First-principles data

[r2SCAN] LiPtIn in Fdd2: magnetization M = 0.0 μB/atom
[r²SCAN+rVV10] Co3Ni2Zn in C2/m: magnetization M = 1.0 μB/atom
[r²SCAN+U+rVV10] Cs2CuMnCl6 in C2/m (remark: the magnetic order is undecided): magnetization M = 0.0 μB/atom
[PBE] Cs2AuBi in Cmcm: magnetization M = 0.0 μB/atom
[r2SCAN] HfWN3 in Cmcm: magnetization M = 0.0 μB/atom
[r2SCAN] Mg(BF4)I in Cm: magnetization M = 0.0 μB/atom
[r2SCAN] KWSbO6 in F-43m: magnetization M = 0.0 μB/atom
[PBE+D3] GaSbTe3 in R3m: magnetization M = 0.0 μB/atom